Task: estimate the CHGNet 0.3.0 (machine-learned potential) result for Sb (Im-3m).
Answer: elastic stiffness constant C11 25.64 GPa, elastic stiffness constant C12 34.96 GPa and elastic stiffness constant C44 -7.93 GPa

Task: estimate the MACE-MPA-0 (machine-learned potential) result for Ti12In2SnSi (P-6m2).
Answer: elastic stiffness constant C11 146.1 GPa, elastic stiffness constant C12 146.3 GPa, elastic stiffness constant C13 80.42 GPa, elastic stiffness constant C33 224.0 GPa and elastic stiffness constant C44 43.67 GPa

Q: What does PBEsol give for HfO2 (P42/nmc)?
A: The elastic stiffness constant C11 is 387.8 GPa, the elastic stiffness constant C12 is 239.6 GPa, the elastic stiffness constant C13 is 73.14 GPa, the elastic stiffness constant C33 is 321.8 GPa and the elastic stiffness constant C44 is 24.24 GPa.

Q: What does PET-OMAD-S (machine-learned potential) give for Pt2LaZn (P4/mmm)?
A: The elastic stiffness constant C11 is 102.8 GPa, the elastic stiffness constant C12 is 117.5 GPa, the elastic stiffness constant C13 is 107.2 GPa, the elastic stiffness constant C33 is 223.2 GPa and the elastic stiffness constant C44 is 27.35 GPa.

Task: estimate the LDA result for NaInCl4 (P3m1) (at the lattice parameters of NaInBr4).
Answer: elastic stiffness constant C11 -7.63 GPa, elastic stiffness constant C12 -16.29 GPa, elastic stiffness constant C13 -45.21 GPa, elastic stiffness constant C33 -70.20 GPa and elastic stiffness constant C44 1.54 GPa

Task: estimate the MACE-MPA-0 (machine-learned potential) result for Cr2NF (R-3m).
Answer: elastic stiffness constant C11 55.66 GPa, elastic stiffness constant C12 38.59 GPa, elastic stiffness constant C13 6.51 GPa, elastic stiffness constant C33 248.3 GPa and elastic stiffness constant C44 0.44 GPa

Task: estimate the optB88-vdW result for Ti (Im-3m) (remark: doubtful).
Answer: elastic stiffness constant C11 97.47 GPa, elastic stiffness constant C12 117.0 GPa and elastic stiffness constant C44 35.62 GPa

Q: What does PET-OMat-S (machine-learned potential) give for HfRuCoNi (F-43m)?
A: The elastic stiffness constant C11 is 162.8 GPa, the elastic stiffness constant C12 is 181.5 GPa and the elastic stiffness constant C44 is 77.57 GPa.